First-principles data

At the HLE16 level, Sc3NO3 [P21/m] shows an electron effective mass of 0.59 m_0.
According to r²SCAN+D3(BJ), a Hf-for-Bi substitution (site 2 of 2) in triclinic BiO7Y3 [P-1] (1 in every 4 substituted) has a net spin magnetic moment per cell of 1 Bohr magnetons and a largest atomic spin magnetic moment of 0.446 Bohr magnetons.
According to PET-OMAD-S (machine-learned potential), hexagonal Ag3LaZn2(10-10) [P63/mmc] (3.9 Å thick) has a specific surface energy of 0.97 J/m2.
According to DFT-r2SCAN, Cu substituting for Ga in GaAl5 [P-6m2] (1 in 4) has a substitutional energy of -0.11 eV.